formula, symmetry, method, result
tetragonal Gd2RuPt, P4/mmm, r²SCAN, size of the spin moment per gadolinium atom with spin-orbit interaction included 7.07 μ_B; size of the spin moment per ruthenium atom with spin-orbit interaction included 0.53 μ_B; total spin magnetic moment with spin-orbit coupling 13.97 μB per formula unit
orthorhombic Ru5Al6, Immm, r²SCAN, Ru 4d projected DOS at the Fermi level (states/eV per Ru atom) 1.08; Al 3p projected DOS at the Fermi level (states/eV per Al atom) 0.18